crystal; system; method; remark; quadrupole coupling C_Q of ¹⁷O [MHz]; field-gradient asymmetry η
amorphous In-Ga-Zn oxide (In:Ga:Zn = 10:1:1); "O atom (bonded to 3 In and 1 Zn; 2.79 Å from the defect) at an O vacancy holding one H (charge +1; as H on metal; the missing O was bonded to 4 In; nearest metals In at 2.0 Å, In at 2.5 Å, In at 2.6 Å, In at 3.4 Å and In at 4.2 Å)"; r2SCAN; "such values missed their lab check; a learned potential made the glass"; 2.61; 0.87